Computed values

formula; case; functional; remark; (0/−2) thermodynamic transition level below the conduction band edge [eV]
an interstitial O2 molecule in amorphous In-Zn oxide (In:Zn = 1:1); mean over sites beside voids; HSE06 (relaxed in HSE06); "a learned potential made the glass; not checked against measurements, and a related check on crystals missed"; 0.42